Calculations on a single Al adatom on monolayer h-BN under 3% of biaxial tension with r²SCAN+rVV10 yield a shortest distance to an N atom at the most stable adsorption site of 2.40 Å, a perpendicular height over the clean surface's highest atom, in the most favorable site of 2.45 Å, a q_Bader at the most stable adsorption site of 0.29 e and an absolute value of the Hirshfeld-projected spin moment on the adatom, most stable site of 0.57 μ_B.